DFT results

According to r2SCAN-D4//ωB97X-D3(BJ), the gas-phase dissociative electron attachment e⁻ + Ir(C5Me5)(CO)2 → Ir(C5Me5)(CO)⁻ + CO (remark: not checked against measurements) has a thermochemical threshold at 0 K of 1.68 eV.
At the r2SCAN+rVV10 level, F$_{2}$ on clean Mo(110) (coverage 0.89 per nm², reacted: split into 2 × F (on Mo), 1 F-F bond opened) shows a nonlocal correlation contribution to the adsorption energy (dispersion) of -0.16 eV.
According to rev-vdW-DF2, SiClF adsorbed on Si-terminated tetragonal WSi2(112) (remark: this method missed its lab check) has an E$_{f}$ (vs. HF(g), SiH$_{4}$(g), HCl(g), H$_{2}$(g)) of -2.66 eV.
According to ωB97M-V//PBE0-D3(BJ), gaseous IrI3 (remark: a ground state's spin is unsure) has a multiplicity of the most stable spin state of 3.
According to harmonic transition-state theory on rev-vdW-DF2, the dissociation step *Al(CH$_{3}$)$_{3}$F → *Al(CH$_{3}$)$_{2}$F + *CH$_{3}$ on the (111) facet of Rh (remark: this method missed its lab check on barriers; the path may not begin at the reactant's pose; DFT didn't follow the whole path) has a common logarithm of the rate constant of the back reaction in s⁻¹ per site, at 300 °C and unit coverages of -1.9.
At the r2SCAN+rVV10 level, ZnO (wurtzite), Be content 25% of cation sites ((0001) growth plane, -1% biaxial strain, one quasi-random Zn$_{36}$Be$_{12}$O$_{48}$ simulation cell, free of domain walls) (remark: not checked against measurements) shows a stress-form piezoelectric constant (e33) of 0.90 C m⁻², a stress-form piezoelectric constant (e31) of -0.69 C m⁻², a stress-form piezoelectric constant (e15) of -0.50 C m⁻² and an effective thin-film piezoelectric coefficient e$_{31}$,f of -1.10 C m⁻².
At the r2SCAN+rVV10 level, antipolar orthorhombic (Pbca) ZrO2 with Ca on 3.12% of the cation sites and compensating vacancies on 1.56% of the O sites (clamped to the polar phase's (001) plane at -1% biaxial strain, in its own lowest orientation, one quasi-random Zr31CaO63 cell) shows a mean net Bader charge of Ca of 1.58 e, a mean net Bader charge of Zr of 2.69 e and a mean net Bader charge of O of -1.35 e.
At the RPBE on r2SCAN geometries level, a neutral N vacancy ($\mathrm{V_{N}}$) in tantalum mononitride in P$\bar{6}$m2, No. 187 (rich limits from the elemental reference phases or the onset of spontaneous vacancy formation, neglecting secondary compound phases) (remark: not checked against measurements; may not be converged with the cell's size) shows an energy of formation at Ta-rich chemical potentials of 2.29 eV and an energy of formation at N-rich chemical potentials of 4.18 eV.
At the r2SCAN+rVV10 level, perovskite-phase SrTiO$_{3}$ with Ca occupying 4 of the Sr sites in 8 formula units (one quasi-random cell, (001) film at +2% biaxial strain, space group Pm) (remark: not checked against measurements; for one orientation of the dopants) shows a greatest distance of any O atom from its ideal site of 0.42 Å.
According to ωB97M-V without VV10//ωB97X-D3(BJ), gaseous SnMe3(CF3) (name: trimethyl(trifluoromethyl)tin) has a dipole moment μ of 3.47 D.
According to transition-state theory on optB88-vdW//r2SCAN+rVV10 (no better than guessing on published processes), the initial uptake of bis(2,4-dimethylpentadienyl)ruthenium with no inhibitor on amorphous WO3 with 4.1 OH per nm² (a model of tungsten's native oxide) versus amorphous SiO2 with 4.1 OH per nm² (precursor at 10 Pa) (remark: r2SCAN+rVV10 missed its lab check on sticking probabilities; first steps on ideal surfaces, not a film's selectivity; one patch of a glass that a learned potential made; the slab has a lower form; this approach missed its lab check on selectivity; uptake on SiO2 is rough) has a log10 of the uptake rate on oxidised W over that on SiO$_{2}$ at 250 °C of 4.6 and a log10 of the uptake rate on oxidised W over that on SiO$_{2}$ at 350 °C of 4.3.
At the LC-ωPBE-D3(BJ)/SMD//B3LYP-D4 level, the aqueous cleavage of the B-N bond of B(OH)2-NHB(NH2)2 (a cluster model of boron nitride) by water (helped by H3PO4) (3 further explicit waters, etchant at 1 mol/L, an alternative to the lowest path found, associative path) (remark: this method missed its lab check) shows an activation free energy at 25 °C (largest rise from the reactants or any earlier minimum) of 45.3 kJ/mol.
At the r2SCAN+SOC + Boltzmann transport with a constant mean free path level, Laves phase CsBi2 in Fd-3m (r2SCAN structure) (remark: the same calculation in r2SCAN missed its lab check; without dispersion, so weakly bound layers or chains may lie too far apart) shows an ordinary R$_{H}$ at 295 K (low-field limit, negative if electron-like) of -3.49 ×10⁻¹⁰ m³/C.
At the rev-vdW-DF2//r2SCAN+rVV10 level, the removal of one surface atom as GaF3(g) on rearranged fluorine-terminated β-Ga$_{2}$O$_{3}$(010) slab (terminal and bridging F) after HF adsorption at 0.7 molecules nm⁻² (1.37 nm² surface cell) (remark: not checked against measurements; a rebuilt layer, which a real surface needn't reach; an upper bound) shows a ΔE$_{removal}$ at the most favorable site found, with any ligands drawn from the surface of 3.39 eV.
According to hybrid DFT (HSE06), F interstitial in a stack of monoclinic ZrO$_{2}$(010) between two TiN(001) electrodes with 5.5 more O per nm² (at interface 1, 2.1 Å away from the last atomic plane of the electrode, 9.2×10¹³ cm⁻²) (remark: one site in one model; includes a wider rearrangement of the stack; only its sign was checked against measurements) has a ΔΦ$_{e}$, positive for increasing effective work function of 0.02 eV.
At the ωB97X-D3(BJ) level, gaseous MgF(OH) (name: fluoro(hydroxo)magnesium) shows a zero-point energy of 0.375 eV.
At the HSE06-D3(BJ)//r2SCAN+rVV10 level, MoCl5 adsorbed on Si$_{3}$N$_{4}$ (amorphous, 4.3 F and 4.3 NH per nm² of surface) (1.16 nm² supercell) (remark: not checked against measurements; one patch of a glass that a learned potential made; the slab has a lower form) shows an energy change on adsorption of the intact molecule (negative if bound) of -1.16 eV.
At the RPBE//rev-vdW-DF2 level, the reaction RuCp2* → Ru(cyclo[CCHCHCHCH])(Cp)* + H* on Ru(0001) precovered with 1.3 (Cp) per nm² (surface cell area 1.59 nm²) (remark: the reactant is unbound in this method, so this means little) shows an activation energy from the adsorbed reactant of 0.75 eV.
At the hybrid DFT (HSE06) level, interstitial Na ($\mathrm{Na_{i}}$) in wurtzite beryllia (remark: this charge state isn't settled) shows a shortest Na–O bond length, q = -1 of 1.90 Å.
At the r2SCAN on HSE06 geometries level, O on a lattice site ($\mathrm{O_{C}}$) in diamond (carbon) (charge +1, spin 1/2, about C3v symmetry, nucleus: C with 3 C at 1.48 Å, with the most spin) shows a ∫(ρ↑ − ρ↓) dV over the atom's Voronoi cell of 0.671 electrons.
At the PBE0-D3(BJ)//ωB97X-D3(BJ) level, gaseous MoMeF2 (name: difluoro(methyl)molybdenum) (remark: the doublet is spin-contaminated, so the true gap may differ much) shows an electronic energy of the doublet relative to the quartet of 0.61 eV.
At the r2SCAN-D4//ωB97X-D3(BJ) level, the gas-phase dissociative ionization e⁻ + FeCp(SiH3)(CO)2 → Fe(SiH3)(CO)2 + Cp⁺ + 2 e⁻ (remark: not checked against measurements; the double hybrid and the other functionals disagree; a ground state's spin is unsure) shows a thermochemical threshold at 0 K of 12.52 eV.
According to r2SCAN + harmonic transition-state theory, three-coordinated Si defect (2 × N, 1 × O neighbors) near the interface of Si(001) with Si$_{2}$N$_{2}$O (3.5 Å into the amorphous Si2N2O from interface 1, total charge 0, reaction: Si-H + H2O → Si-OH + H2) (remark: one path at one site in one model; only H's modes are counted; no tunnelling; not checked against measurements) has a forward H/D kinetic isotope effect at 125 °C of 4.6, a forward H/D kinetic isotope effect at 400 °C of 2.6, a reverse H/D kinetic isotope effect at 125 °C of 2.2 and a reverse H/D kinetic isotope effect at 400 °C of 2.0.
According to r2SCAN+rVV10, a Br atom (in Br3Ti; bonded to Ti) of reacted TiBr4 (split into Br3Ti (on Si) and Br (on Si)) on p(2×2) asymmetric-dimer reconstruction of clean Si(100) (surface concentration Γ = 0.85 nm⁻²) (remark: other products may be lower) has a d(Br–Ti) of 2.35 Å and a Δz above the uppermost heavy atom of the adsorbate-free surface of 3.7 Å.
At the r2SCAN+rVV10//rev-vdW-DF2 level, CH$_{2}$C(CH)C(CH$_{2}$)CH$_{2}$ adsorbed on CsCl-type RuSi(110) with Ru/Si termination (remark: the same calculation in rev-vdW-DF2 missed its lab check) shows a formation energy (reference species: CH$_{4}$(g), H$_{2}$(g)) of 7.18 eV.
At the harmonic transition-state theory on optB88-vdW//rev-vdW-DF2 level, the elementary step AlClI* → AlCl* + I* at the Al/Rh-terminated (110) surface of RhAl (remark: the same calculation in rev-vdW-DF2 missed its lab check on barriers; a pose with a barely broken bond is lower; DFT didn't follow the whole path) shows a log10 of the forward rate constant in s⁻¹ at 200 °C of 11.8, a log10 of the forward rate constant in s⁻¹ at 300 °C of 11.9 and a log10 of the forward rate constant in s⁻¹ at 400 °C of 11.9.
At the DFT (PBEsol) level, the Σ33 (441)[1$\bar{1}$0] STGB in FCC Al (remark: the same calculation in r2SCAN missed its lab check) shows a σ$_{GB}$ (grain boundary energy) of 0.513 J m⁻².
According to one-shot HSE06 on r2SCAN+rVV10 orbitals and geometries, a vacuum-separated Hf$_{0.5}$Zr$_{0.5}$O$_{2}$ (010) slab containing 6 cation planes and constructed from the nonpolar orthorhombic structure (space group Pbcn) (indexing cell: 4.9 × 5.7 × 5.2 Å, cation order: alternating Hf/Zr planes, H$_{2}$O coverage: 1 per 26 Å² cell on each face) (remark: not checked against measurements; it may have no barrier to the lower form; only metastable) has an energy with respect to the bulk monoclinic (P21/c) phase and isolated H$_{2}$O at 0 K of 236.3 meV per cation.
According to B2GP-PLYP-D3(BJ)//ωB97X-D3(BJ), the gas-phase dissociative electron attachment e⁻ + MoMe6 → MoMe5 + CH3⁻ (remark: not checked against measurements) has a thermochemical threshold at 0 K of 1.10 eV.
According to hybrid DFT (HSE06), wurtzite AlN with B on 16.7% of the cation sites and Y on 16.7% of the cation sites (stress-free, one quasi-random Al32B8Y8N48 cell) (remark: this method missed its lab check) has a theoretical electronic band gap (counting any defect levels) of 3.47 eV.
At the PBE0-D3(BJ)//ωB97X-D3(BJ) level, the gas-phase ion-pair formation e⁻ + nHexNH2 → CH3CH2CH2CH2CH2⁻ + CH2NH2⁺ + e⁻ (parent molecule: hexylamine) (remark: not checked against measurements) shows a thermochemical threshold at 0 K of 9.87 eV.
At the DFT-LDA level, wurtzite AlN with Zn on 8.33% of the cation sites and Si on 8.33% of the cation sites ((0001) film at -2% biaxial strain, one quasi-random Al40Zn4Si4N48 cell) (remark: not checked against measurements) shows a piezoelectrically stiffened longitudinal sound velocity along the c axis of 10.95 km s⁻¹.